Computed values

| Formula | Symmetry | Functional | Compression modulus [GPa] |
|---|---|---|---|
| V4O7F5 | #1 | r2SCAN+U | 25 |
| calcium iridium silicide (CaIr3Si7) | #167 | r2SCAN | 178 |
| Fe-Ir-Al compound FeIr3Al2 | #123 | r2SCAN | 252 |
| Sr-Mg-In compound Sr6Mg5In | #65 | r2SCAN | 22 |
| Sr2As6O11 | #1 | r2SCAN | 35 |
| La-Mg-Au-Sn compound LaMgAu4Sn2 | #166 | r2SCAN | 80 |
| Ba-Ru-Ga compound BaRuGa3 | #221 | r2SCAN | 82 |
| Ba-Ag-Zn compound BaAgZn3 | #42 | r2SCAN | 49 |
| Ba-Cu-Ga compound BaCu4Ga6 | #187 | r2SCAN | 81 |
| V2RhPt | P4/mmm | r2SCAN | 224 |
| samarium iridium silicide (SmIr2Si2) | #129 | r2SCAN | 190 |
| KNaPrTaO5 | #129 | r2SCAN | 82 |
| Sc-Ni-Rh-Ga compound Sc4Ni2RhGa | #166 | r2SCAN | 113 |
| titanium cobalt antimonide (Ti10CoSb5) | #97 | r2SCAN | 125 |
| strontium iridium silicide (SrIrSi) | #129 | r2SCAN+rVV10 | 45 |
| nickel palladium fluoride (NiPdF6) | #148 | r2SCAN+U | 50 |
| CaCr(PO4)2 | #12 | r2SCAN+U | 86 |
| Sc-Ir-In compound Sc4IrIn3 | #123 | r2SCAN | 83 |
| BaGeP2 | I-42d | r2SCAN+rVV10 | 54 |
| nickel hafnium sulfide (NiHf2S4) | #8 | r2SCAN | 80 |
| tin bismuth antimonide (Sn4BiSb3) | #221 | r2SCAN+rVV10 | 59 |
| GeO2N | #10 | r2SCAN+rVV10 | 41 |
| Ba-Zn-In compound Ba3Zn2In3 | #63 | r2SCAN | 30 |
| olivine-type CaYGaO4 | #62 | r2SCAN | 129 |